DFT results

CaCo3ZnAl [P2/m]
functional: DFT (r2SCAN)
mean distance from the Co site to its first shell of neighbours: 2.665 Å